| compound | space group | functional | result |
|---|---|---|---|
| rhombohedral SrScZn17 | R3m, no. 160 | r2SCAN | strontium 4d density of states at the Fermi energy per eV per strontium atom 0.71; scandium 3d density of states at the Fermi energy per eV per scandium atom 0.86; zinc 3d density of states at the Fermi energy per eV per zinc atom 0.006 |
| tetragonal Sr2Pd4CuGa3 | P-4m2, no. 115 | r2SCAN | nearest-neighbour Pd–Ga distance 2.51 Å; nearest-neighbour Pd–Cu distance 2.55 Å; nearest-neighbour Sr–Pd distance 3.33 Å |